Crystal & Space group & Theory & E_mix (ref. In2GaAlO6 and Sc2GaAlO6, both R3) [meV per atom] \\
\hline
Sc3InGa2Al2O12 & R3 & DFT-PBE & 1.347 \\